[r2SCAN meta-GGA] monoclinic Sr-Cu-In compound SrCuIn [No. 12]: bulk modulus = 37 GPa
[r2SCAN meta-GGA] monoclinic Sr-Au-In compound Sr₃AuIn [No. 12]: bulk modulus = 26 GPa
[r2SCAN meta-GGA] Y6BiP3Se2 [C2/m]: bulk modulus = 81 GPa
[r2SCAN meta-GGA] cubic Ni₈N (nickel nitride) [No. 225]: bulk modulus = 220 GPa
[r2SCAN meta-GGA] Nb₂CSb MAX phase: bulk modulus = 179 GPa
[r2SCAN meta-GGA] BaCoNiGe2 [I-4m2]: bulk modulus = 60 GPa
[r2SCAN meta-GGA] monoclinic Y-Ir-Al compound YIrAl₁₁ [No. 12]: bulk modulus = 103 GPa
[r2SCAN meta-GGA] tetragonal Ca-Mg-In compound Ca₃MgIn₄ [No. 123]: bulk modulus = 40 GPa